Calculations on monoclinic ScNi5H4 [C2/m, monoclinic] with r2SCAN yield a volume of 8 Å³ per atom.